Relaxed structures from a DFT study of a free-standing 0.8 nm diameter [110] nanowire of OsAl (Pm-3m); 16 atoms per repeat

They can include metastable forms, forms that only their symmetry keeps from distorting, and reference structures, such as a clean host or a free molecule. Many lattices were held, and may come from another functional.

A wire (8 Al and 8 Os atoms), relaxed in PBEsol:
16
Lattice="4.2392 0 0 0 18 0 0 -9 15.5885" pbc="T F F"
Al 0 3.73 5.093
Al 2.12 5.27 5.093
Os 2.12 2.912 6.305
Os 0 6.088 6.305
Os 0 1.644 6.627
Os 2.12 7.356 6.627
Al 2.12 0.557 7.794
Al 0 3.842 7.794
Al 2.12 5.158 7.794
Al 0 8.443 7.794
Os 0 1.644 8.962
Os 2.12 7.356 8.962
Os 2.12 2.912 9.283
Os 0 6.088 9.283
Al 0 3.73 10.495
Al 2.12 5.27 10.495

A wire (8 Al and 8 Os atoms), relaxed in r2SCAN:
16
Lattice="4.2392 0 0 0 18 0 0 -9 15.5885" pbc="T F F"
Al 0 3.735 5.104
Al 2.12 5.265 5.104
Os 2.12 2.919 6.289
Os 0 6.081 6.289
Os 0 1.64 6.632
Os 2.12 7.36 6.632
Al 2.12 0.554 7.794
Al 0 3.842 7.794
Al 2.12 5.158 7.794
Al 0 8.446 7.794
Os 0 1.64 8.956
Os 2.12 7.36 8.956
Os 2.12 2.919 9.299
Os 0 6.081 9.299
Al 0 3.735 10.484
Al 2.12 5.265 10.484

A wire (8 Al and 8 Os atoms, net moment 0.8 μB), relaxed in r2SCAN:
16
Lattice="4.2392 0 0 0 18 0 0 -9 15.5885" pbc="T F F"
Al 0 3.738 5.118
Al 2.12 5.262 5.118
Os 2.12 2.912 6.305
Os 0 6.088 6.305
Os 0 1.629 6.635
Os 2.12 7.371 6.635
Al 2.12 0.544 7.794
Al 0 3.842 7.794
Al 2.12 5.158 7.794
Al 0 8.456 7.794
Os 0 1.629 8.954
Os 2.12 7.371 8.954
Os 2.12 2.912 9.284
Os 0 6.088 9.284
Al 0 3.738 10.471
Al 2.12 5.262 10.471
